Computed values

Task: estimate the DFT-r2SCAN result for MgPd6Ag2 (P42/mnm).
Answer: L* (CIELAB colour) 82, CIE a* 0.00, CIE 1976 b* coordinate 6 and metric chroma C*_ab 6